formula	symmetry	method	bulk modulus B$_{0}$ [GPa]
Ba$_{6}$AgIn$_{3}$	Amm2	r2SCAN+rVV10	20
FeV2O6	C2/c	r2SCAN+U	63